Task: estimate the r²SCAN+D3(BJ) result for Al2ScSi [I-4m2].
Answer: D(E) averaged from about 0.2 eV below to about 0.2 eV above E_F 0.316 states/eV per atom and average v_F 6.776 10⁵ m/s

Task: estimate the HSE06 hybrid DFT result for Al2GaMg2(001) [P2/m] (film thickness 6.9 Å).
Answer: D(E) averaged from about 0.2 eV below to about 0.2 eV above E_F 0.239 states/eV per atom

Q: What does r2SCAN meta-GGA give for the (10-10) surface of D019 Ti3In [P63/mmc] (15.2 Å film)?
A: The D(E) averaged from about 0.2 eV below to about 0.2 eV above E_F is 1.170 states/eV per atom.

Q: What does GGA-PBEsol give for PtRu2Ti3(101) [P4/mmm] (film thickness 8.8 Å)?
A: The D(E) averaged from about 0.2 eV below to about 0.2 eV above E_F is 0.762 states/eV per atom.